Formula; Case; Method; Remark; Result
hydroxyl-terminated monoclinic HfO2(-111) with 2.3 terminal and 2.3 bridged OH per nm²; "band of the bend of CH bonded to two C and Ru (the 2nd highest in wavenumber of 6 such; one mode per cell) at the reacting site after the step O-H* + RuCp2 → O-Ru(C5H5)* + CpH, cell area 1.3 nm²"; GGA-PBEsol; "not checked against measurements; the product may have lower forms"; out-of-plane IR intensity per cell 0.2 km/mol
α-cristobalite SiO2(101) surface with 4.9 single silanol groups per nm²; "band of the Ru-C stretch of CH bonded to two C and Ru (mixed with the skeletal bend at C bonded to three C and Ru; skeletal bend at Ru bonded to five C and two O; one mode per cell) at the reacting site after the step O-H* + Ru(EtCp)(dmpd) → O-Ru(dmpd)* + EtCpH (dmpd = 2,4-dimethylpentadienyl), cell area 1.6 nm²"; rev-vdW-DF2; "not checked against measurements; the product may have lower forms"; out-of-plane IR intensity per cell 0.0 km/mol
clean Si(111) surface in its 2×2 reconstruction with adatoms; band of the antisymmetric deformation of BH3 bonded to Si (2 modes per cell) at the reacting site after the step B2H6(g) → BH3* + BH3(g) (at an adatom and the nearest rest atom (bare Si and bare Si)), cell area 1.5 nm²; r2SCAN+rVV10; "not checked against measurements; the product may have lower forms"; out-of-plane IR intensity per cell 0.0 km/mol
bare α-Al2O3(0001) slab; "band of the antisymmetric Al-O stretch of O bonded to three Al and Mo (the higher in wavenumber of 2 such; one mode per cell) at the reacting site after the step MoF6 → MoF5* + F*, cell area 1.4 nm²"; GGA-PBEsol; "not checked against measurements; the product may have lower forms; rough, from few k-points"; in-plane IR intensity per cell (x + y) 180 km/mol
β-Si3N4(0001) with 6.0 NH2/nm² and 6.0 NH/nm²; band of the rock of NH2 bonded to Si (one mode per cell) at the reacting site after the step N-H* + N-HfCl3* → (N)2HfCl2* + HCl (earlier: HfCl4 binds at N-H and loses Cl as HCl), cell area 1.5 nm²; rev-vdW-DF2; "not checked against measurements; the product may have lower forms"; out-of-plane IR intensity per cell 0.1 km/mol
AlN(10-10) fully covered with Al–NH2 and N–H groups (one adsorbate per top-layer Al or N); band of the rock of NH2 bonded to Al (2 modes per cell) at the reacting site before the step N-H* + Hf(NEtMe)4 → N-Hf(NEtMe)3* + HNEtMe, cell area 0.9 nm²; GGA-PBEsol; "not checked against measurements; less sure, as it couples to atoms that were held"; out-of-plane IR intensity per cell 0.6 km/mol
InGaZnO4 (amorphous, surface OH: 6.9 nm⁻²); "band of the bend of OH bonded to two Zn (the higher in wavenumber of 2 such; one mode per cell) at the reacting site after the step O-H* + SiH3(NiPr2) → O-SiH3* + HNiPr2, cell area 1.2 nm²"; rev-vdW-DF2; "not checked against measurements; one small patch, and a learned potential made the glass; the product may have lower forms"; out-of-plane IR intensity per cell 0.1 km/mol
clean Mo(110); "band of the bend of OH bonded to three Mo (the higher in wavenumber of 2 such; one mode per cell) at the reacting site before the step OH* → O* + H* (earlier: OH is adsorbed alone), cell area 1.1 nm²"; r2SCAN+rVV10; not checked against measurements; out-of-plane IR intensity per cell 0.0 km/mol
clean Co(0001); band of the antisymmetric C-H stretch of CH3 bonded to C (2 modes per cell) at the reacting site after the step EtSH → SEt* + H* (EtSH dissociates at a bond to H), cell area 0.8 nm²; r2SCAN+rVV10; "not checked against measurements; the product may have lower forms"; out-of-plane IR intensity per cell 13 km/mol
bare Al(111); "band of the Mo-F stretch of F bonded to Mo (mixed with the Al-F stretch of F bonded to Al and Mo; one mode per cell) at the reacting site after the step MoF6 → MoF5* + F*, 1.1 nm² cell"; rev-vdW-DF2; "not checked against measurements; the product may have lower forms"; out-of-plane IR intensity per cell 140 km/mol
clean Ir(111); "band of the bend of IrH bonded to 9 Ir (the higher in wavenumber of 2 such; one mode per cell) at the reacting site after the step H2 → H* + H* (H2 dissociates at a bond to H), cell area 1.0 nm²"; GGA-PBEsol; "not checked against measurements; the product may have lower forms"; out-of-plane IR intensity per cell 0.0 km/mol
clean Rh(111); "band of the in-plane vibration of H bonded to three Rh (the lower in wavenumber of 2 such; one mode per cell) at the reacting site before the step NMe2* + H* → HNMe2 (earlier: HNMe2 dissociates at a bond to H), cell area 1.0 nm²"; r2SCAN+rVV10; not checked against measurements; out-of-plane IR intensity per cell 0.0 km/mol